Calculated properties

clean (111) surface of copper, reaction AlMe2(OiPr) → C5H12AlO* + H* (by C-H scission; AlMe2(OiPr) = isopropoxodimethylaluminium) at a full inhibitor layer of acetic acid (bound by AcOH → C2H3O2* + ½ H2; 6.7 per nm²), less one molecule per cell,, A = 1.48 nm², P = 10 Pa; transition-state theory on rev-vdW-DF2//r2SCAN+rVV10 (remark: not checked against measurements; the inhibitors move aside, over an unknown barrier; with estimated vibrations); log10 of the rate constant from the adsorbed state in s⁻¹ at 250 °C: -1.1
HCHO adsorbed on bare cubic TaN(100), distorted, coverage 0.65 per nm², intact; r2SCAN+rVV10 (remark: this method missed its lab check; the thin slab distorts; the surface is metastable, as it has a lower form); adsorption energy, defined as E(adsorbate/surface) − E(surface) − E(free adsorbate): -2.75 eV
half-displacement state of (0001)-plane slip along 1/3[1-100] in random hcp Ru0.917Ti0.083, before any segregation; DFT (r2SCAN) (remark: not checked against measurements); GSF energy: 828 mJ/m²
monoclinic hafnium oxide, defect pair of a vacancy on the O sublattice and substitutional Mg on the Hf site, charge -1, spin 1/2, on the O site with 3 Hf at a mean 2.08 Å, about C1 symmetry, nucleus: O with 3 Hf at 2.05 to 2.11 Å, 2.11 Å from the atom with the most spin; r2SCAN on HSE06 geometries (remark: in a test radical the isotropic part was over 25% off the all-electron value); isotropic hyperfine parameter a for ¹⁷O: -10.4 MHz; ¹⁷O anisotropic hfi parameter (A∥ − a)/2: -3.79 MHz